First-principles data

Task: estimate the r2SCAN result for Sn<sub>3</sub>Se (space group Pmm2, No. 25).
Answer: formation energy -0.12 eV/atom